We ran WC on OsCs2O2F4 in C2/m and found that its energy of formation is -2.09 eV/atom. When InAlPAs in R3m (-0.5% biaxial strain in the (0001) plane) is calculated with GGA-PBEsol, the calculated band gap is 1.19 eV. When AlCr2B in P6_3/mmc (under uniaxial strain of +1.6% in the [11-20] direction, other dimensions fixed) is calculated with r²SCAN (remark: without LO-TO splitting), the top optical phonon is 715 cm-1. When ScY3S8 in P1 is calculated with GGA-PBEsol, the volume is 21.4 Å³/atom.